MgCdSnGeO₆ (R3, no. 146)
functional: DFT-PBE
remark: doubtful: it includes the strain energy of another functional's geometry
ΔE_mix vs. R3 Mg₂SnGeO₆ and R3 Cd₂SnGeO₆: 9.785 meV/atom